First-principles data

* amorphous Fe75Ta16W9: DFT-r2SCAN (remark: a learned potential made the glass) harmonic phonon specific heat at 100 K 0.167 J/(g K), harmonic phonon specific heat at 150 K 0.219 J/(g K), harmonic phonon specific heat at 200 K 0.244 J/(g K), harmonic phonon specific heat at 250 K 0.258 J/(g K), harmonic phonon specific heat at 300 K 0.266 J/(g K), harmonic phonon specific heat at 400 K 0.274 J/(g K)